Computed values

* Bi3SbTe6 (R-3m), P interstitial (P_i), an ordered alloy: r2SCAN+rVV10 with HSE06 band edges (remark: a lower state may be missing; spin-orbit coupling matters here, and is left out; this method missed its lab check) (3+/1+) defect level above the top of the valence band 0.34 eV, (3+/1+) defect level below the bottom of the conduction band 0.35 eV, (1+/1-) defect level above the top of the valence band 0.36 eV, (1+/1-) defect level below the bottom of the conduction band 0.34 eV
* SiO2(101) (α-cristobalite, 4.9 single silanols/nm²), band of the bend of OH bonded to Si (mixed with the Si-O stretch of OH bonded to Si; motion of the slab's own bonds; the lower in wavenumber of 2 such; one mode per cell) at the reacting site before the step O-SiMe3* + WF6 → O-WF5* + SiMe3F (earlier: SiMe3(NMe2) binds at O-H and loses NMe2 as HNMe2), 1.6 nm² cell: PBEsol (remark: such values missed their lab check in r2SCAN+rVV10) wave number (harmonic) 873 cm⁻¹
* reaction CoCp2* → Co(cyclo[CCHCHCHCH])(Cp)* + H* on Co/Si-terminated CoSi(100) precovered with 2.6 N(CH3)2 per nm², 1.56 nm² cell: rev-vdW-DF2 C-H bond length in the transition state (breaking bond) 1.53 Å, abs(ν_imag) at the TS, rigid slab 670 cm⁻¹, net adsorbate charge at the transition state from Bader analysis 0.12 e, ZPE correction to the forward barrier -0.12 eV
* m-hafnia, Si–N defect pair (Si_Hf–N_i), charge +2, spin 1/2, about C1 symmetry, nucleus: O with 1 N at 1.30 Å and 2 Hf at 2.18 to 2.41 Å, 1.3 Å from the atom with the most spin: PBEsol on HSE06 geometries ¹⁷O isotropic hyperfine coupling constant -9.12 MHz, ¹⁷O dipolar hyperfine coupling T (A∥ = a_iso + 2T) -35.8 MHz, ¹⁷O nuclear quadrupole coupling e²Qq/h -11.7 MHz, net spin within the atom's Voronoi cell 0.211 electrons
* O interstitial adjacent to the Ga-terminated GaAs(001)/Al2O3 interface, 0.7 Å into the GaAs from interface 2, the lower cation-terminated (001) face of GaAs against Al2O3, bonded to 4 Al at charge 0, bonded to 2 Al at charge -2: TASK (remark: one site in one model; shallow levels aren't counted; the defect moves or rebonds away from this site; its depth differs with its charge) most stable defect charge state with the Fermi energy at the valence-band maximum of GaAs 0.00 e, stable charge state for the Fermi level at the GaAs conduction band minimum -2 e
* single Ag interstitial in H-free a-SiOC containing 9% C, charge -1, Fermi level at mid-gap, mean over cells' lowest sites: PBEsol on r2SCAN geometries (remark: not checked against measurements; the glass is a bond-switching model) insertion energy relative to bulk Ag 3.00 eV, solution energy (atomic Ag reference) -0.09 eV
* amorphous mixed oxide of indium, gallium and zinc in the atomic proportions 3:2:1, O atom (bonded to 3 In; 3.84 Å from the defect) at interstitial H (charge -1; as a hydroxyl; nearest metals Ga at 2.3 Å, In at 2.3 Å, In at 2.6 Å, In at 2.9 Å and Ga at 2.9 Å): r2SCAN (remark: not checked against measurements; a learned potential made the glass; it may ionize in a larger cell; metals trap two of the electrons, and in HSE06 such forms are almost never as stable as charge +1; without the cell's charged background, about 0.2 eV higher per unit of positive charge; with the core hole its sign may differ) initial-state O 1s core-level binding energy shift relative to the O average in the defect-free film -0.48 eV, initial-state ΔBE(O 1s) vs. the same atom without the defect -0.19 eV
* ScAl (Pm-3m), K on Sc's site, rich limits set by the pure elements or spontaneous vacancies, ignoring other compounds: PBEsol on r2SCAN geometries (remark: not checked against measurements; may not be converged with the cell's size) K impurity formation energy in the Sc-rich limit, referenced to bulk K 3.01 eV, K impurity formation energy in the Al-rich limit, referenced to bulk K 2.08 eV
* F/AlN(0001) at θ = 0.75 F per surface Al, B atom (bonded to 3 Cl, and to F of the surface) of intact adsorbed BCl3, coverage 1.00 per nm²: HSE06 ΔSCF on r2SCAN+rVV10 geometries (remark: its lab check passed, but had no case like this; the slab has an unscreened polarization field; the slab's own field lowers the top's lines by roughly 0.55 eV against the substrate's; a bond of the surface opens) B 1s binding energy (referenced to the vacuum level of the adsorbate-free surface, calibrated to one measured line) 200.46 eV
* Pt (Fm-3m), free-standing 0.68 nm thick (111) film, 3 atomic layers, with 7.5 N atoms/nm² adsorbed in an ordered layer on the top face, 300 K, current along [1-21]: RPBE on rescaled PBEsol geometries (remark: not checked against measurements) ballistic conductance per unit width 8.95 G₀/nm, ballistic conductance per unit area 1.00 ×10¹⁵ S/m², specific ballistic conductance (G/A) divided by its bulk value 0.491, conductivity relative to bulk at the same constant relaxation time 0.333, ballistic conductance relative to the clean film along the same crystal direction 0.585
* HfO2/SiO2 bilayer on Si(110), Si dangling bond (backed by three Si, a centre of the Pb family) with added F near the interface, 0.9 Å into the Si from interface 1, the upper (110) face of Si against SiO2: HISS (remark: one site in one model; the site was built around H, so may be tight; a lower structure may be missing; not checked against measurements) energy change on passivation, with atoms exchanged with F2 molecules and the Fermi level at the centre of the silicon band gap (negative if energy is released) -4.38 eV, HF passivation energy E_pass with 1/2 H2 evolved (E_F = E_v + E_g/2 of Si, exothermic if negative) -1.34 eV
* the aqueous cleavage of the Si-O bond of Si(OSiH3)(OH)F-OSiH3 (a cluster model of SiO2) by H3PO4 with H3O⁺, 3 further explicit waters, etchant at 1 mol/L, its parts already together, associative path: LC-ωPBE-D3(BJ)/SMD//B3LYP-D4 (remark: this method missed its lab check) relative Gibbs energy of the pre-reactive complex (25 °C, separated reactants as zero) 35.2 kJ/mol, ΔG‡(TS1) vs. separated reactants (Si–O formation, 25 °C) 51.2 kJ/mol, ΔG of the first intermediate (adduct) vs. separated reactants at 25 °C 42.0 kJ/mol, G(TS2) − G(separated reactants) for H transfer at 25 °C 68.6 kJ/mol, Gibbs free energy of the second intermediate (adduct) relative to the separated reactants at 25 °C 63.4 kJ/mol, Gibbs free energy change from the separated reactants to the product complex at 25 °C 33.3 kJ/mol
* Si2N2O (disilicon dinitride oxide) (Cmc21), Si-site Sc (Sc_Si), charge +1, spin 1, about C1 symmetry, nucleus: Si with 1 O at 1.61 Å and 3 N at 1.71 to 1.76 Å, 1.76 Å from the atom with the most spin: r2SCAN on HSE06 geometries net spin within the atom's Voronoi cell -0.003 electrons
* HCOOH* → CHOH* + O* on Rh(111) precovered with 3.0 PF3/nm², 1.01 nm² cell: harmonic transition-state theory on optB88-vdW//rev-vdW-DF2 (remark: the same calculation in rev-vdW-DF2 missed its lab check on clean surfaces' barriers; the barrier may be too high, as the path starts above the reactants' lowest state) log10 of the forward rate constant in s⁻¹ at 200 °C 1.2, log10 of the forward rate constant in s⁻¹ at 300 °C 3.1, log10 of the forward rate constant in s⁻¹ at 400 °C 4.4
* SiO2/Si(001) interface at a compressive biaxial strain of 1.5%, Si atom (bonded to 3 Si at 2.32 to 2.35 Å; 2.5 Å from the defect's centre; 3.5 Å into the Si from the interface) at a Si vacancy (charge -1; spin moment 1 μB; 2.1 Å into the Si from the interface) in a stack: HSE06 (remark: one small model of the interface) IAO partial charge on Si in the ground state -0.06 e
* Si (silicon), Sn–Ni defect pair (Sn_Si–Ni_i), charge +1, spin 1/2, about Cs symmetry, nucleus: Si with 4 Si at 2.34 to 2.37 Å, 4.46 Å from the atom with the most spin, mean of 2 alike: DD-PBE0 on HSE06 geometries (remark: sensitive to the k-mesh) net spin within the atom's Voronoi cell 0.016 electrons
* glassy InGaZnO4, O atom (bonded to 2 In and 2 Zn; 3.04 Å from the defect) at an O vacancy holding one H (charge -1; as H on metal; the missing O was bonded to 3 In and 1 Zn; nearest metals In at 1.7 Å, Zn at 1.7 Å, In at 2.1 Å, In at 2.5 Å and Ga at 3.6 Å): r2SCAN (remark: such values missed their lab check; a learned potential made the glass; it may ionize in a larger cell; metals trap two of the electrons, and in HSE06 such forms are almost never as stable as charge +1) ¹⁷O C_Q 3.09 MHz, EFG asymmetry parameter η 0.83
* rhombohedral LAO (R-3c), Al-site Ti (Ti_Al): HSE06 (remark: this method missed its lab check) highest stable charge q 1 e
* Si28B6P4O75 model of BPSG with three B and two P for every 14 Si, reaction B-O + CH3OH → B-OCH3 + H-O of one molecule with one B-O bond, at one 1.38 Å bond picked for a low transition state, with the attacked B bonded to 3 O, and the leaving O to 1 B and 1 Si at an angle of 127° to the bond: r2SCAN+rVV10 (remark: the glass is a bond-switching model) zero-point shift in the energy of the molecular precursor state at the bond (free gas and empty glass as reference) 0.07 eV, zero-point energy correction to the transition-state energy relative to the free gas and the empty glass -0.06 eV, zero-point energy correction to the reaction energy (relative to the free gas and the empty glass) 0.05 eV
* HfZrO4 (Pc), Al on Hf's site next to W on Hf's site, polar orthorhombic phase, Hf and Zr in alternate (001) planes, charge 0, spin 1/2, about C1 symmetry, nucleus: O with 1 W at 1.94 Å, 1 Zr at 2.21 Å and 1 Hf at 2.24 Å, 1.94 Å from the atom with the most spin: HSE06 smallest-magnitude principal value of the ¹⁷O hyperfine tensor 8.30 MHz, intermediate-magnitude principal value of the ¹⁷O hyperfine tensor 10.2 MHz, ¹⁷O HFC principal value A_ii (greatest in magnitude) -18.7 MHz, core-polarisation term of the isotropic ¹⁷O HFCC 5.09 MHz
* WC (tungsten carbide) (P-6m2), Fe in solid solution, rich limits set by the pure elements or spontaneous vacancies, ignoring other compounds: optB86b-vdW on r2SCAN geometries (remark: the same calculation in r2SCAN missed its lab check) Q (V_W mechanism, equilibrium, W-rich, from the most stable site) 10.04 eV, equilibrium activation energy Q for diffusion via W vacancies in the C-rich limit, measured from its lowest-energy site 9.55 eV
* clean aluminum (111) surface, ordered monolayer of the alkyne C10H18 (R-C≡CH → RCC* + ½ H2, R = octyl), 4.15 molecules per nm², 2 per cell: rev-vdW-DF2 (remark: not checked against measurements) work function Φ of the uncoated substrate 4.23 eV
* interstitial B at the coincident interface between θ-phase CuAl2(001) with Al termination and WC-prototype TaN(0001) with N termination, one solute atom per 1.08 nm², matched at 3:15 surface cells, rotated by 15°, TaN strained by 0.1% and -3.7%: RPBE (remark: the same calculation in r2SCAN missed its lab check; an idealized interface, with no sites tried inside the TaN; may depend strongly on the coverage; the conductor would break within itself first; the fracture surfaces are metastable) Rice-Wang change in cleavage work per impurity atom (negative when embrittling), impurity left on the TaN side of the cleaved interface -1.92 eV
* clean InAs(110), etch step COF2(g) → COF (on 1 As) + F (on 1 In) (COF2 breaking its C-F bond), 1.57 nm² cell: RPBE//r2SCAN+rVV10 (remark: not checked against measurements; a higher saddle may lie on the way; the path starts from an adduct; the saddle covers only a later part of the step) activation energy from the adsorbed state 0.79 eV, ΔE_TS (relative to the separated reactants) 0.85 eV, overall energy barrier (largest energy rise from any state to any later state) 0.85 eV